With r2SCAN, we obtain for Cd2UWO8 [#65] an energy spacing of the two uppermost valence bands of 0.13 eV.

With r2SCAN, we obtain for Sc2CrB6 [#55] an average net Bader charge per Sc atom of 1.64 e, an average net Bader charge per Cr atom of 0.88 e and an average net Bader charge per B atom of -0.69 e.

With r2SCAN, we obtain for LaSc5Al3 [#193] a real part ε1 of the complex permittivity for 633 nm light of -0.77 and an imaginary part of the dielectric function at 633 nm of 16.

With r2SCAN, we obtain for Fe4CoNi7 [#2] a NN Fe–Co separation of 2.44 Å, a NN Fe–Ni separation of 2.45 Å and a first-neighbor distance r(Ni–Ni) of 2.46 Å.

With r²SCAN+rVV10, we obtain for SnGeO3 [#14] (remark: elastically unstable) a crystallographic density Dx of 4.53 g/cc.

Calculations on Ca3Sn5 [#63] with r2SCAN yield a calculated electronic band gap of 0.00 eV.

Calculations on Fr3RbS2 [P-4m2] with r²SCAN+rVV10 shifted to the HSE06 gap yield a calculated onset–gap separation (E_onset − E_gap) of 0.75 eV, a photon energy at which the direct absorption coefficient reaches 10 μm⁻¹ of 3.55 eV, a linear absorption coefficient (direct transitions, 589 nm) of 0.00 per μm and a maximum theoretical PV efficiency for a 0.5-micrometer-thick absorber (direct absorption only) of 3.3 %.

Calculations on RbPu2Cl5 [I4/mcm] with r²SCAN+U yield an energy above the convex hull of 0.0 meV/atom and a crystallographic density Dx of 5.52 g/cc.